ωB97M-V/SMD//B3LYP-D4 predicts that the aqueous Si–Ge cleavage intermediate of SiH2(GeH3)-GeH3 (cluster model for SiGe) with H3PO4 as the attacking reagent (3 further explicit waters, etchant at 1 mol/L, direct path with no adduct; at this point: with the bond broken and a new group on the center) has a net atomic charge of the silicon centre from intrinsic atomic orbitals of 0.87 e, an IAO charge on the leaving Ge of -0.28 e and a Wiberg bond index of the newly formed Si–O bond of 0.65.

r2SCAN-D4/SMD//B3LYP-D4 with 12 explicit outer waters predicts that the reaction [In(C3H4N2)(H2O)5]³⁺ ⇌ [In(C3H4N2)(OH)(H2O)4]²⁺ + H⁺ in aqueous solution (ligand, in any protonation state: imidazole) (remark: the same calculation in ωB97M-V/SMD missed its lab check; the method's mean absolute error on like measurements is 2.6 log units) has a pK_a at 25 °C of 3.4.

ωB97M-V/SMD//B3LYP-D4 with 12 explicit outer waters predicts that [Co(H2O)6]^3+ + SO4^2- = [Co(SO4)(H2O)5]^+ + H2O (aqueous) (ligand, in any protonation state: sulfate) (remark: this method missed its lab check; the method's mean absolute error on like measurements is 1.8 log units) has a log10 of the stability constant at 25 °C of 7.1 and a Δ_rG⦵(25 °C) of -40.3 kJ/mol.

DD-PBE0 predicts that oxygen vacancy (V_O) in amorphous gallium zinc oxide with Ga:Zn = 2:1 (168-atom supercell, sample 7, E_F at the CBM, referenced to ½O2) (remark: a learned potential made the glass; not checked against measurements; corrected for the glass's own relaxation) has a ΔE_f of the most stable configuration among the sites, q = +2 of 3.98 eV.

scalar-relativistic MP2 predicts that an isolated pair of neutral S and Bi atoms (lowest electronic state found, relative to the separate atoms) (remark: not checked against measurements; less sure, as one determinant describes the pair poorly) has an interaction energy at a separation of 0.5 Å of 1929.0 eV.

ωB97M-V/SMD//B3LYP-D4 predicts that the first intermediate in the aqueous cleavage of the Si-N bond of SiF-NH at a corner of the cage Si4(NH)6, whose other corners bear H (a cluster model of silicon nitride) by F⁻ (3 further explicit waters, etchant at 1 mol/L, associative path; at this point: adduct) has a Wiberg bond index of the Si–N bond to the leaving group of 0.58, a net atomic charge of the silicon centre from intrinsic atomic orbitals of 1.81 e and an IAO charge on the leaving N of -1.17 e.

ωB97M-V//PBE0-D3(BJ) gives the gas-phase reaction SnCl3(OEt) → SnCl3(OH) + C2H4 (remark: not checked against measurements) a Δ‡H at 298 K (one step) of 244.1 kJ/mol, an activation Gibbs energy ΔG‡ at 298 K and 1 bar for a single step of 238 kJ/mol, an activation Gibbs energy ΔG‡ at 500 K and 1 bar for a single step of 234 kJ/mol and an activation Gibbs energy ΔG‡ at 700 K and 1 bar for a single step of 230 kJ/mol.

PBEsol on HSE06 geometries gives a P–vacancy defect pair (PSi–VSi) in 4H-silicon carbide (4H polytype, charge 0, spin 3/2, on the hexagonal site of Si and the quasi-cubic site of Si, about Cs symmetry, nucleus: Si with 4 C at 1.84 to 1.91 Å, 1.84 Å from the atom with the most spin, mean of 2 alike) an atomic spin population (Voronoi partitioning) of 0.015 electrons.

ωB97M-V//ωB97X-D3(BJ) gives the gas-phase dissociative electron attachment e⁻ + SnH3(NHtBu) → SnH2(NHtBu) + H⁻ (remark: not checked against measurements) a 0 K thermochemical limit for the reaction of 2.29 eV.

r2SCAN on r2SCAN+rVV10 geometries predicts that a C atom (bonded to 3 H and N; one of 4 alike) of intact adsorbed SiMe2(NMe2)2 on structurally distorted (100)-oriented cubic TaN with a bare surface (adsorbed at a surface density of 0.65 × 10¹⁴ per cm²) (remark: the thin slab distorts; the surface is metastable, as it has a lower form; partly dissociated, with a bond stretched by over 18%) has a C Bader charge (ground state) of 0.31 e and a peak-to-peak variation of the initial-state carbon 1s shift among like atoms of 0.09 eV.

rev-vdW-DF2 with spin-orbit coupling predicts that a 5-layer stack of InSe in AbbA BccB AbbA BccB AbbA stacking (sites lettered from the bottom, anions in capitals) (remark: not checked against measurements) has a CBM at Γ vs. vacuum (top surface) of -5.057 eV, a fraction of the CBM probability density in layer 1 from the bottom of 18 %, a fraction of the CBM probability density in layer 2 from the bottom of 22 %, a fraction of the CBM probability density in layer 3 from the bottom of 22 %, a fraction of the CBM probability density in layer 4 from the bottom of 22 % and a fraction of the CBM probability density in layer 5 from the bottom of 18 %.

ωB97M-V//r2SCAN+rVV10 predicts that the reaction H(g) + H* → H2(g) (abstraction by a radical) at a surface Si atom on H-covered Si(001)-2×1, strained by +1.5% in its plane (2.44 nm² cell) (remark: not checked against measurements) has an E(separated products) − E(separated reactants) of -1.00 eV, a reaction energy from separated reactants to adsorbed products, before desorption of -1.03 eV and an E_des of the gaseous product of 0.04 eV.

ωB97M-V//ωB97X-D3(BJ) predicts that gaseous MoMeCl (name: chloro(methyl)molybdenum) has a ΔE for cation relaxation from the neutral equilibrium structure of -0.13 eV and an E(anion//anion) − E(anion//neutral) of -0.60 eV.

transition-state theory on r2SCAN+rVV10 gives the reaction MoCl5 → MoCl4* + Cl* at a full inhibitor layer of aniline (bound by aniline + OH* → C6H6N* + H2O; 3.6 per nm²) on native cobalt oxide, modelled as wurtzite CoO(0001) with 5.7 bridging OH/nm² (lateral cell area 1.40 nm², under 10 Pa of gas) (remark: not checked against measurements; from a constrained structure, not a true saddle; its electronic state is in doubt; other bonds change too; the rate leaves out the wait in a deeper state, so may be far too fast; the top may be a constrained point on the way into the layer; with estimated vibrations) a log10(k_−1/s⁻¹) for the reverse step at 400 °C of 1.7.

ωB97M-V//ωB97X-D3(BJ) gives the gas-phase dissociation HOCO → CO2 + H (parent molecule: hydroxyformyl radical) (remark: not checked against measurements) a bond dissociation energy (BDE) at 0 K of -0.04 eV.

rev-vdW-DF2 gives NO adsorbed on the Si-terminated CoSi2(111) surface pre-covered by 2.7 O nm⁻² (simulation cell of 1.12 nm² in the surface plane) (remark: the surface itself rearranges) a minimum adsorbate–surface N–Si distance of 1.84 Å, a minimum adsorbate–surface N–Co distance of 1.98 Å, a minimum adsorbate–surface O–Si distance of 1.76 Å and a nitrogen–oxygen bond length in the adsorbate of 1.46 Å.

LDA predicts that magnesium- and hafnium-codoped wurtzite Al0.75Sc0.25N, with 4.17% and 4.17% of cation sites occupied, respectively (zero external stress, random alloy modelled by one Al32Sc12Hf2Mg2N48 SQS) has a √(C_33^D/ρ) of 8.32 km s⁻¹.

LAK on r2SCAN geometries predicts that InGaZnO4 (R3m) with Nb on 11.1% of the Ga sites (1.4×10²¹ cm⁻³) (crystal with Ga and Zn in separate layers, periodic array of neutral dopants, at the undoped r2SCAN lattice, site symmetry m, no spin-orbit coupling) (remark: the same calculation in HSE06 missed its lab check; another form is close in energy, and other methods may prefer it) has a rigid-band blue shift of the absorption edge of the undoped host at the same electron density of 1.323 eV, a m*_opt (undoped host, rigid bands, same electron concentration) of 0.466 m0 and a bare plasma frequency ω_p of the pristine host under rigid-band n-type doping to the same carrier density of 2.01 eV.

scalar-relativistic r2SCAN gives an isolated pair of neutral Ar and Zn atoms (lowest electronic state found, positive if the Zn end is positive) an electric dipole moment μ(r = 0.2 Å) of 0.38 D, an electric dipole moment μ(r = 0.25 Å) of -5.03 D, an electric dipole moment μ(r = 0.3 Å) of -5.13 D, an electric dipole moment μ(r = 0.35 Å) of -5.38 D, an electric dipole moment μ(r = 0.4 Å) of -3.72 D and an electric dipole moment μ(r = 0.45 Å) of -3.57 D.

B2GP-PLYP-D3(BJ)//ωB97X-D3(BJ) predicts that gas-phase formation of the bare Au⁺ ion via e⁻ + Au(NH3) → Au⁺ + NH3 + 2e⁻ (remark: not checked against measurements) has a 0 K thermochemical limit for the reaction of 9.75 eV.

HSE06 on r2SCAN geometries predicts that an O atom (bonded to 1 In and 3 Zn; 3.23 Å from the defect) at interstitial H (charge +1; as a hydroxyl; nearest metals Zn at 2.3 Å, Ga at 2.5 Å, Zn at 2.5 Å, In at 2.6 Å and Zn at 2.9 Å) in amorphous multicomponent oxide with In, Ga and Zn cations in a mole ratio of 1:1:4 (remark: such values missed their lab check; a learned potential made the glass; includes a lasting rearrangement of the glass) has a ¹⁷O QCC (C_Q) of 1.44 MHz.

r2SCAN + Boltzmann transport with a constant mean free path gives orthorhombic NiTiSi (r2SCAN-relaxed structure, b < a < c) (remark: not checked against measurements) a transverse orbital magnetoresistance ratio averaged over three axes for field times mean free path of 100 T nm of 3.5 %, a transverse orbital magnetoresistance ratio averaged over three axes for field times mean free path of 1000 T nm of 110 %, a three-axis-averaged longitudinal orbital magnetoresistance at Bλ = 100 T·nm of 1.2 % and a three-axis-averaged longitudinal orbital magnetoresistance at Bλ = 1000 T·nm of 17 %.

r2SCAN+rVV10 predicts that Sb-doped m-ZrO2 (P21/c), 12.5 cat% Sb, with 3.12% compensating O vacancies (zero external stress, random alloy modelled by one Zr28Sb4O62 SQS) has a mass density of 5.833 g/cm^3 and an effective polar-mode frequency of 319 cm-1.

RPBE//rev-vdW-DF2 predicts that the reaction 17/3 NiAl(s) + NiCp(NO)(g) → 4/3 Ni5Al3(s) + 1/3 Al2O3(s) + AlN(s) + 15/4 C(s) + 5/4 CH4(g) (remark: this method missed its lab check, putting depositions too far uphill) has an electronic energy of reaction of -7.26 eV, a Gibbs reaction energy at 200 °C, all gases at 1 bar each of -6.89 eV, a Gibbs reaction energy at 300 °C, all gases at 1 bar each of -6.81 eV and a Gibbs reaction energy at 400 °C, all gases at 1 bar each of -6.72 eV.

LAK on r2SCAN geometries predicts that a Ga atom (neighbours O at 1.88, 1.91, 1.92 and 1.99 Å; H at 1.72 Å; nearest metal In at 3.05 Å; 1.72 Å from the defect) at an O vacancy holding two H (charge 0; as two H on metals; the missing O was bonded to 2 In, 1 Ga and 1 Zn; nearest metals Ga at 2.0 Å, In at 2.4 Å, Zn at 2.4 Å, In at 2.5 Å and In at 3.2 Å) in amorphous multicomponent oxide with In, Ga and Zn cations in a mole ratio of 4:1:1 (remark: such values missed their lab check; a learned potential made the glass) has a quadrupole interaction constant C_Q of the ⁷¹Ga nucleus of -11.5 MHz and an electric-field-gradient (EFG) asymmetry η of 0.73.

LC-ωPBE-D3(BJ)/SMD//B3LYP-D4 with no outer waters predicts that the aqueous equilibrium [VO(O2)(OH)(H2O)3] + H2O2 ⇌ [VO(HO2)(O2)(H2O)] + 3 H2O (ligand, in any protonation state: peroxide) (remark: not checked against measurements, and ωB97M-V/SMD's mean absolute error on binding constants is 8.1 log units) has a log K_eq at 25 °C of 9.5.

r2SCAN+rVV10 predicts that the 180° domain wall on (10-10) in wurtzite Al0.583Sc0.417N (the zigzag inversion boundary IDB*, one random arrangement of 216 sites) (remark: not checked against measurements) has a domain wall energy of 166 mJ/m² and an average activation energy per unit wall area for moving a flat domain wall by one step of 236 mJ/m².

ωB97M-V/SMD//B3LYP-D4 predicts that the third transition state in the aqueous cleavage of the Si-H bond of SiH(GeH3)F-H (a cluster model of SiGe) by OH⁻ (3 further explicit waters, etchant at 1 mol/L, associative path; at this point: H transfer) has a net atomic charge of the silicon centre from intrinsic atomic orbitals of 1.31 e and an IAO charge on the leaving H of -0.39 e.

r2SCAN + T-matrix and Boltzmann transport predicts that an Y-for-Hf substitution (YHf) in baddeleyite-type hafnia (defects of charge -1 at 1 x 10^20 /cm^3, no scattering by free electrons or holes, axis convention c > b > a) (remark: this method missed its lab check on dopants that give free carriers; the defect's scattering is probably a little low; the host's anharmonic force constants fit less well than usual) has a κ_L along a at 300 K of 12.4 W/m·K, a lattice contribution to the thermal conductivity along [010] at 300 K of 13.7 W/m·K and a lattice thermal conductivity κ_L along c* at 300 K of 10.5 W/m·K.

r2SCAN+rVV10 predicts that substitutional defect C_S in an unsupported 1T-SnS2 sheet one monolayer thick (remark: such values missed their lab check) has an acceptor ionization energy (0/−) of 1.37 eV, a (0/−) defect level below the bottom of the conduction band of 0.59 eV and an absolute (0/-1) transition level (vacuum level = 0) of -5.75 eV.

LAK on r2SCAN geometries gives 4H-SiC:Sn (P63mc, [Sn] = 1.0×10²¹ cm⁻³, 2.08% of Si sites) (ordered array of neutral impurities on hexagonal (h) sites, 4 nearest-neighbor C, pure host's r2SCAN lattice, local symmetry 3m, spin-orbit coupling neglected) (remark: not checked against measurements) a calculated host E_g without dopants of 3.008 eV.

optB88-vdW//rev-vdW-DF2 gives the reaction Ti(CH3NCH2)(N(CH3)2)3* → Ti(N(CH3)2)3* + CH3NCH2* on Si-terminated TiSi(210) (axes b < c < a) (remark: the same calculation in rev-vdW-DF2 missed its lab check; the barrier may be too low, as DFT didn't follow the whole path) an activation energy from the adsorbed reactant of 0.52 eV.